Calculated properties

## orthorhombic Ba2 Fe4 Nd2 O11 [Cmmm]
r²SCAN+U results
ΔE_f: -2.60 eV atom⁻¹

## TeSe4 [Cc]
r²SCAN+rVV10 results
ΔE_f: 0.11 eV atom⁻¹

## In7AlAs8 [P213]
r²SCAN+rVV10 results
ΔE_f: -0.39 eV atom⁻¹

## monoclinic Ba1 Ce1 N3 Ti1 [P21/c]
r²SCAN results
ΔE_f: -1.57 eV atom⁻¹